[r2SCAN-D4//ωB97X-D3(BJ)] the gas-phase protolysis SiH2I2 + N2H4 → SiH2INHNH2 + HI: reaction enthalpy at 298 K = 10.3 kJ/mol
[r2SCAN on HSE06 geometries] α-Al₂O₃ (R3̄c, rhombohedral), Fe(Al), charge -1, spin 2, about C1 symmetry, nucleus: O with 3 Al at 1.80 to 1.91 Å and 1 Fe at 2.01 Å, 2.01 Å from the atom with the most spin: quadrupole coupling eQVzz/h of ¹⁷O = 2.07 MHz, net spin on the atom (in its Voronoi cell) = 0.053 electrons
[RPBE at r2SCAN's lattice] α-quartz SiO₂ (P3₂21, trigonal), Hᵢ–C(Si) pair, charge state +1, C1 symmetry: bond length H-O (at the defect) = 0.974 Å, distance H···O (to the nearest acceptor that the defect's H faces) = 2.198 Å, mean distance from C to 3 O neighbours (for the defect's C) = 1.293 Å
[r2SCAN+rVV10//rev-vdW-DF2] the reaction AlHF2* → AlF2* + H* on Al-terminated Al3Ti(110) (remark: the same calculation in rev-vdW-DF2 missed its lab check): activation barrier from the adsorbed reactant = 0.38 eV, energy of the transition state relative to the gas-phase reactant = -1.75 eV
[transition-state theory on ωB97M(2)//PBE0-D3(BJ)] the gas-phase reaction Ti(NiPr2)4 → Ti(NHiPr)(NiPr2)3 + propene (remark: not checked against measurements): log10 of the high-pressure rate constant in s⁻¹ (200 °C) = -18.0, log10 of the high-pressure rate constant in s⁻¹ (300 °C) = -12.5, log10 of the high-pressure rate constant in s⁻¹ (400 °C) = -8.6
[CCSD(T)//ωB97X-D3(BJ)] gas-phase dissociation NMe3 → CH2NMe2 + H, parent molecule: trimethylamine (remark: not checked against measurements): bond dissociation energy at 0 K = 3.92 eV
[transition-state theory on RPBE with PBEsol's prefactor] W adatom on W(211) (remark: the same calculation in r2SCAN+rVV10 missed its lab check on barriers): rate per path of hopping in the second easiest direction (25 °C) = 9.5e-37 s⁻¹, rate per path of hopping in the second easiest direction (100 °C) = 4.9e-27 s⁻¹, rate per path of hopping in the second easiest direction (250 °C) = 5.8e-16 s⁻¹, rate per path of hopping in the second easiest direction (400 °C) = 8.1e-10 s⁻¹
[r2SCAN+rVV10] ScF₃ (bulk) (Pm-3m), etch reaction ScF3(s) + NH3(g) → ScF3(NH3)(g): overall reaction energy per atom removed = 2.25 eV
[ωB97X-D3(BJ)] Pt(CH₂CHCH₂)₂ + N₂H₄ → Pt(CH₂CHCH₂)(NH₂NH) + CH₃CHCH₂ (gas-phase protonolysis): activation entropy at 298 K and 1 bar (from separated reactants, singlet path) = -158.6 J/(mol K), zero-point contribution to the activation enthalpy (from separated reactants, singlet path) = -6.9 kJ/mol
[rev-vdW-DF2] Ru substituting for one Si atom at a depth of 5.1 Å in Si-terminated PtSi(011), c > a > b cell setting, Ru does not stay on the site when relaxed (remark: this method missed its lab check on pure metals): substitution energy (Ru taken from solid Ru, Si returned to solid Si) = 2.73 eV
[LAK on r2SCAN geometries] glassy InGaZnO₄, O atom (bonded to 2 In and 1 Zn; 3.18 Å from the defect) at an O vacancy (charge 0; the missing O was bonded to 1 In, 1 Ga and 1 Zn; nearest metals In at 1.8 Å, Zn at 1.9 Å, Ga at 2.3 Å, In at 2.9 Å and In at 3.5 Å) (remark: such values missed their lab check; a learned potential made the glass): quadrupole coupling C_Q of ¹⁷O = 4.36 MHz
[CCSD(T)//ωB97X-D3(BJ)] gas-phase dissociative ionization e⁻ + SiMe2(vinyl) → SiMe(vinyl) + CH3⁺ + 2 e⁻ (remark: not checked against measurements): thermochemical threshold energy at 0 K = 12.39 eV
[harmonic transition-state theory on r2SCAN+rVV10//rev-vdW-DF2] reaction HI* → H* + I* on Al-terminated θ-CuAl2(001) precovered with 13.7 O per nm², 1.46 nm² surface supercell (remark: the same calculation in rev-vdW-DF2 missed its lab check on clean surfaces' barriers; the surface itself rearranges; the layer rearranges into a lower form than its reference; an adsorbed state may be short-lived; the layer has a lower arrangement that the search missed; the barrier may be far too high, as the path may not begin at the reactant's lowest pose; the saddle has no imaginary mode on a rigid slab; counts from the reactant's rearranged layer; the top may be too high, as its layer is in a higher form than the reactant's; may include a further rebuilding of the surface; the saddle is mainly another motion than the bond's breaking): log10 of the forward rate constant in s⁻¹ (200 °C) = 1.8, log10 of the forward rate constant in s⁻¹ (300 °C) = 3.6, log10 of the forward rate constant in s⁻¹ (400 °C) = 4.9
[r2SCAN+rVV10] F-covered Ru(0001) (1.0 F atoms per nm² on the terrace), etch step *RuF3 + *F → RuF4(g) (the Ru is an adatom, and takes F from the terrace), surface unit cell of 1.01 nm² (remark: the open-shell product is less sure): zero-point correction to the reaction energy (to the separated products) = -0.02 eV
[RPBE//rev-vdW-DF2] OH(ads) on Ti₅Si₃(0001) with Si/Ti termination (remark: the same calculation in rev-vdW-DF2 missed its lab check; its magnetic state may differ from rev-vdW-DF2's; the program warned about an electronic state): formation energy (against H2O(g) and H2(g)) = -1.77 eV
[HSE06-D3(BJ)//r2SCAN+rVV10 with a ωB97M-V cluster correction] Ge(100)-(2×1):Cl with one Cl per dimer atom, etch step (*Ge)2(*GeCl)GeCl + H2O(g) → (*Ge)2(*GeCl)Ge(OH) + HCl(g) (H2O replacing Cl), 1.28 nm² supercell (remark: not checked against measurements): adsorption energy before reaction (negative if bound) = -0.53 eV, reaction energy (from the separated reactants to the separated products) = 0.58 eV, reaction energy (from the separated reactants to the adsorbed products, before desorption) = 0.37 eV, desorption energy of the gaseous product = 0.22 eV
[PBEsol] Zn and Hf co-doped wurtzite AlN (16.7% and 16.7% of cation sites, respectively), (0001) film, in-plane biaxial strain +1%, a single quasi-random Al₃₂Zn₈Hf₈N₄₈ configuration (remark: the same calculation in r2SCAN+rVV10 missed its lab check): electromechanical coupling kt² = 18.5 %
[rev-vdW-DF2 on r2SCAN+rVV10 geometries] Si₂₇C₁₈O₄₅H₅₄ model of organosilicate glass (SiCOH) with a methyl-to-silicon ratio of 2:3, reaction Si-O + H2 → Si-H + H-O of one molecule with one Si-O bond, attack on Si bonded to 3 O and 1 C, cleaving one 1.64 Å bond to O that bridges 2 Si at 127°, site chosen for low TS energy (remark: barely checked against measurements; the glass is a bond-switching model; probably about 0.2 eV too low, to judge by coupled cluster on molecules): transition-state energy (relative to the free gas and the empty glass) = 2.35 eV, activation barrier (from the molecule's lowest state beside the bond) = 2.26 eV
[ωB97M-V/SMD//B3LYP-D4 with no outer waters] complex formation step NH₃ + [Au(NH₃)₂(H₂O)₂]³⁺ ⇌ [Au(NH₃)₃(H₂O)]³⁺ + H₂O in aqueous medium (remark: this method missed its lab check; the method's mean absolute error on like measurements is 8.1 log units): log10 of the binding constant at 25 °C = 16.9, standard Gibbs energy of reaction at 25 °C = -96.6 kJ/mol
[rev-vdW-DF2] solid Mo2O2Cl8, molecular crystal, space group P-1, 1 formula unit per primitive cell: density = 2.981 g/cm³, lowest optical phonon wavenumber at Γ = 44 cm-1
[r²SCAN] C54 TiSi2 (Fddd), B on Si's site next to a vacancy of Si, in the lowest form on its migration path (remark: a rival form or path lies close; not checked against measurements): lowest principal value of the elastic dipole (positive if it expands the crystal) = -6.8 eV, middle principal value of the elastic dipole (positive if it expands the crystal) = -6.6 eV, highest principal value of the elastic dipole (positive if it expands the crystal) = -0.4 eV
[B2GP-PLYP-D3(BJ)//ωB97X-D3(BJ)] gas-phase ion-pair formation e⁻ + InCl(NMe2)2 → In(NMe2)2⁺ + Cl⁻ + e⁻ (remark: not checked against measurements; a ground state's spin is unsure): thermochemical threshold energy at 0 K = 6.80 eV
[r2SCAN + Boltzmann transport with a constant mean free path] HfVP (Pnma, orthorhombic), after r2SCAN structural relaxation, unit cell with b < a < c (remark: not checked against measurements): transverse orbital magnetoresistance Δρ/ρ (averaged over three axes, with field times mean free path at 100 T nm) = 3.6 %, transverse orbital magnetoresistance Δρ/ρ (averaged over three axes, with field times mean free path at 1000 T nm) = 100 %, longitudinal orbital magnetoresistance Δρ/ρ (averaged over three axes, with field times mean free path at 100 T nm) = 1.4 %, longitudinal orbital magnetoresistance Δρ/ρ (averaged over three axes, with field times mean free path at 1000 T nm) = 28 %
[CCSD(T)//ωB97X-D3(BJ)] the gas-phase ion-pair formation e⁻ + Pt(CO)2(PH3) → Pt(CO)(PH3)⁻ + CO⁺ + e⁻ (remark: not checked against measurements): thermochemical threshold energy at 0 K = 14.73 eV